First-principles data

[r²SCAN] Nb3Ni2Si(110) surface (Fd-3m), non-spin-polarized: E_surf = 2.58 J m⁻²
[RPBE] Cu2LaSb2 (Cmcm): CO adsorption energy (RPBE) = -0.67 eV, RPBE adsorption energy of H relative to that of CO = 0.38 eV
[r²SCAN] Ge11N16Ti(010) surface (Pm): E_surf = 2.33 J m⁻²
[the study of adsorption in HSE06+D4 (starting from r²SCAN's structures)] NiPt5(131) surface (Cmmm): HSE06+D4 adsorption energy of hydrogen = -0.69 eV, adsorption energy E_ads of CO calculated using HSE06 with the D4 dispersion correction = -2.00 eV, E_ads(H) − E_ads(CO) (HSE06+D4) = 1.31 eV
[HSE06 without dispersion (on r²SCAN+rVV10's structures)] Se2V (P63/mmc), scheme: MBD-FI, parts: layers: exfoliation energy per unit area from dispersion-uncorrected HSE06 = -4.5 meV/Å²
[r²SCAN] Y27ZnB53 (P-6m2): net magnetic moment μ = 0.00 μB per atom
[r²SCAN] Fe7Ge (I4/mmm), (112) surface: E_surf = 2.10 J m⁻²
[learned potential, on a structure that it relaxed and DFT didn't] NdIr2Ge2 (P4/nmm), (001) surface: E_ads of CO (MLIP energy and geometry, no DFT relaxation) = -2.22 eV